Simulation summary

When the Li_i-Al_Ge associate in α-germanium (at the measured lattice, charge 0, C3v symmetry, local vibrational mode: the 4th highest of 4, shared by the defect's Al and Li) is calculated with r²SCAN, the vibration angle of the defect's Li atom from a ⟨111⟩ direction is 2 deg.